Computed values

Within r2SCAN+rVV10, SiMe3(OMe) adsorbed on α-cristobalite SiO2(101) with 4.9 single silanols per nm² (adsorbed without dissociation, 0.61/nm²) is found to have a d_min(H···O) for O-H···O hydrogen bonds donated by the surface of 1.61 Å, a largest adsorption-induced change in Si-O bond length of 0.027 Å, a largest adsorption-induced change in C-O bond length of 0.018 Å and a largest adsorption-induced change in Si-C bond length of -0.011 Å.